Computed values

PBEsol+DMFT gives Zr5TiN6 in P-3m1, No. 164 a maximum PM-phase persistent d-shell moment of 0.090 μ_B and an instantaneous d-shell moment (maximum over sites) of 1.402 μ_B.
PBEsol+DMFT gives the (100) surface of ScMnRuSi2 in I-4m2 (7.7 Å film) a maximum PM-phase persistent d-shell moment of 3.453 μ_B and an instantaneous d-shell moment (maximum over sites) of 3.604 μ_B.